Computed values

Task: estimate the DFT (LDA) result for AlGa3P2As2 [Pm].
Answer: E_mix (ref. Al2PAs and Ga2PAs, both Pmn21) -0.627 meV/atom

Task: estimate the DFT (r2SCAN) result for Al3GaP2As2 [Pm] (remark: doubtful: it includes the strain energy of another functional's geometry).
Answer: E_mix (ref. Al2PAs and Ga2PAs, both Pmn21) -2.482 meV/atom